Computed values

formula & symmetry & system & functional & remark & result & experiment \\
\hline
trigonal B4NP3 & P3m1, trigonal & - & MACE-MPA-0 (machine-learned potential) & - & bulk modulus B0 166 GPa & - \\
AgCd2AlS4 & I-42m & - & r²SCAN & - & electron effective mass m* 0.20 mₑ & - \\
orthorhombic H5NCl2 & Imm2, orthorhombic & under an applied pressure of 2 GPa & HSE06+D3 & - & calculated Eg (direct) 7.175 eV & - \\
rhombohedral ordered Hg0.2Cd0.8S0.2Se0.8 & R3m, rhombohedral & lattice fixed to that of HgZn4SSe4 & r²SCAN & without LO-TO splitting & ω_max(Γ) 349 cm^-1 & - \\
tetragonal Zn2SnSe4 & P-42m, tetragonal & - & GGA-PBEsol & - & bulk modulus B0 42 GPa & - \\
trigonal lithium hexafluorosilicate (Li2SiF6) & P-31m, trigonal & - & SCAN & doubtful & hole effective mass (harmonic mean over directions) 6.451 mₑ & - \\
V2Ru & P4/mmm & - & GGA-PBEsol & - & cell volume per atom 13.0 Å³/atom & - \\
hexagonal Pd3Cu & P6_3/mmc, hexagonal & - & HSE & without LO-TO splitting & ω_max(Γ) 230 cm^-1 & - \\
tetragonal MnCo2Pd & P4mm, tetragonal & under an applied pressure of 9 GPa & AM05 & - & density of states N(E) averaged over approximately EF ± 0.2 eV 0.949 states/eV per atom; avg. Fermi velocity vF 2.632 10⁵ m/s; near-EF spin polarization -13.00 %; largest single-site spin moment (m_max) 3.263 μB & - \\
hcp titanium & - & uniaxially strained by +1% along [11-20], zero transverse strain & HSE & - & calculated band gap Eg 0.00 eV & unstrained Ti (P63/mmc): band gap 0 eV (a metal, no gap) \\
Cd2MnS3 & P63mc & - & r²SCAN+rVV10 & not the ground state & largest single-site spin moment (m_max) 4.459 μB & - \\
tetragonal zinc indium selenide (ZnIn2Se4) & P-42m, tetragonal & - & r²SCAN & - & minimum optical phonon frequency ω_min at the Γ point (imaginary modes negative) 55.69 cm^-1 & - \\